Calculated properties

1. intermetallic Sc₅Ag₄In (P4/mmm): HSE06 density of states within about 0.2 eV of the Fermi level 0.554 states/eV per atom